Computed values

1. Cu8In3Sn (space group Cm), neutral V_Cu center (site 1 of 4), 36-atom host supercell: HSE06 density of states within about 0.4 eV of the Fermi level 0.190 states/eV per atom
2. titanium disilicide (space group P3_212), Sn_Ti center, 1 out of 9: vdW-DF-cx density of states within about 0.4 eV of the Fermi level 0.397 states/eV per atom
3. Ti2SiAsTe2, neutral V_Te center in a sheet, 24-atom host supercell: r2SCAN density of states within about 0.4 eV of the Fermi level 0.453 states/eV per atom
4. Pt2GeSi (space group Pmc2_1): PBEsol density of states within about 0.4 eV of the Fermi level 0.260 states/eV per atom, shear modulus (Hill average) 67.99 GPa, Young's modulus (Hill average) 181.1 GPa, Poisson's ratio (Hill average) 0.332, longitudinal speed of sound in a polycrystal 4.538 km/s, transverse speed of sound in a polycrystal 2.277 km/s
5. Ca3LaPt8 (space group Cm): HISS density of states within about 0.4 eV of the Fermi level 0.490 states/eV per atom
6. La6Al2NO (space group Fm-3m), Ga_Al center, 1 out of 8: r²SCAN+SOC density of states within about 0.4 eV of the Fermi level 0.526 states/eV per atom
7. SnGe11 (space group Pm), neutral O interstitial, 24-atom cell: HSE06 density of states within about 0.4 eV of the Fermi level 0.015 states/eV per atom
8. 2H-tantalum diselenide, I_Se center, 1 out of 16: r²SCAN+D3(BJ) (remark: doubtful: the cells may differ in a second way, such as a distortion that only some of them made, so their differences needn't come from the stated change) density of states within about 0.4 eV of the Fermi level 0.486 states/eV per atom
9. Ti2TaNb8 (space group C2/m): LDA density of states within about 0.4 eV of the Fermi level 1.491 states/eV per atom
10. B11 TiAu (space group P4/nmm), Re substituting for Ti, 1 in 16: r2SCAN density of states within about 0.4 eV of the Fermi level 0.578 states/eV per atom
11. B2 IrAl (space group Pm-3m), Sc_Ir center, doped with 6.25% scandium: HSE06 density of states within about 0.4 eV of the Fermi level 0.288 states/eV per atom
12. A15 Ti3Au, W_Au center, 1 out of 8: r²SCAN+SOC density of states within about 0.4 eV of the Fermi level 1.129 states/eV per atom
13. LaAuGa2 (space group R-3m): vdW-DF-cx density of states within about 0.4 eV of the Fermi level 0.478 states/eV per atom
14. SrRh6As4 (space group P-6m2), Bi_As center (9-fold site), 1 out of 12: PBEsol density of states within about 0.4 eV of the Fermi level 0.484 states/eV per atom
15. alpha-tungsten diphosphide, S_P center (8-fold site), 1 out of 24: HSE06 density of states within about 0.4 eV of the Fermi level 0.188 states/eV per atom
16. Pt5S5Se3Te2 (space group P3m1), neutral H_i center, 45-atom host supercell: HSE06+D3(BJ) density of states within about 0.4 eV of the Fermi level 0.128 states/eV per atom
17. CeLaO2 (space group R-3m), Lu_La center, 1 out of 7: r2SCAN density of states within about 0.4 eV of the Fermi level 1.087 states/eV per atom
18. MgRh2Pt (space group P4/mmm), Ru_Rh center, 1 out of 16: r2SCAN density of states within about 0.4 eV of the Fermi level 0.796 states/eV per atom
19. YTiPt (space group P-62m): r²SCAN+D3(BJ) density of states within about 0.4 eV of the Fermi level 0.916 states/eV per atom
20. Hf3ZrN (space group Pm-3m), neutral Zr_Hf center, 35-atom host supercell: mBEEF density of states within about 0.4 eV of the Fermi level 0.816 states/eV per atom
21. La6Ga2BC (space group Cm): PBEsol density of states within about 0.4 eV of the Fermi level 0.891 states/eV per atom
22. Mg14SiSb (space group P-6m2), Li substituting for Mg (next to 10 Mg and 2 Sb), 2.38% Li: r2SCAN density of states within about 0.4 eV of the Fermi level 0.349 states/eV per atom
23. Nb2MoN3 (space group P-6m2), neutral Mo_Nb center (site 2 of 3), 48-atom host supercell: r2SCAN density of states within about 0.4 eV of the Fermi level 0.436 states/eV per atom
24. MnPt12In3 (space group P4/mmm), neutral Mn-on-In antisite (site 2 of 2), 32-atom cell: r2SCAN density of states within about 0.4 eV of the Fermi level 0.671 states/eV per atom, spin polarisation near the Fermi level 10.60 %, net spin moment of the cell 13.15 μB, largest spin moment on one atom 4.085 μB
25. Mg3AgZn8 (space group P3m1): PBEsol density of states within about 0.4 eV of the Fermi level 0.244 states/eV per atom
26. Sr4In2Au6SnGe7 (space group I-42m): r2SCAN density of states within about 0.4 eV of the Fermi level 0.274 states/eV per atom, energy of mixing from Sr2InAu3Sn4 and Sr2InAu3Ge4 in the P-4m2 structure 0.706 meV/atom
27. SnSiGe2 (space group P3m1), neutral Si_Ge center (site 4 of 4), 32-atom host supercell: HSE06 density of states within about 0.4 eV of the Fermi level 0.141 states/eV per atom
28. A15 Nb3Pt (space group Pm-3n): SCAN+rVV10 density of states within about 0.4 eV of the Fermi level 1.045 states/eV per atom
29. TiNi2Si3 (space group I4/mmm): r²SCAN+rVV10 density of states within about 0.4 eV of the Fermi level 0.428 states/eV per atom
30. TiPd2Zn3 (space group P4mm): HSE12s density of states within about 0.4 eV of the Fermi level 0.339 states/eV per atom, spin polarisation near the Fermi level 5.67 %, largest spin moment on one atom 0.883 μB
31. Hf12Co3Pt (space group Fm-3): PBEsol density of states within about 0.4 eV of the Fermi level 1.224 states/eV per atom
32. Zr3Ni4Si4 (space group Immm), Ti_Zr center (12-fold site), 1 out of 9: r2SCAN density of states within about 0.4 eV of the Fermi level 0.394 states/eV per atom